Computed values

## monoclinic InGaZnO4 (IGZO) [P2/m], W_{In}–Zn_{Ga} complex, with its cations ordered, in its lowest form at each charge
DD-r²SCAN results
remark: the supercell may bias an open shell's anisotropy; not checked against measurements
lowest principal value of the force dipole tensor at defect charge q = +1, Fermi level at the top of the valence band (positive when it dilates the crystal): -1.0 eV
elastic dipole tensor, middle principal component, q = +1, EF at VBM, positive if the defect expands the lattice: 3.2 eV
maximum eigenvalue of the elastic dipole tensor Pij for q = +1 and EF = E_VBM (positive = expansive): 7.2 eV

## beta-gallium oxide [C2/m], N_{O} center, in its lowest form at each charge
DFT-r2SCAN results
remark: not checked against measurements
lowest principal value of the force dipole tensor at defect charge q = -1, Fermi level at the top of the valence band (positive when it dilates the crystal): 3.4 eV
elastic dipole tensor, middle principal component, q = -1, EF at VBM, positive if the defect expands the lattice: 3.8 eV
maximum eigenvalue of the elastic dipole tensor Pij for q = -1 and EF = E_VBM (positive = expansive): 5.4 eV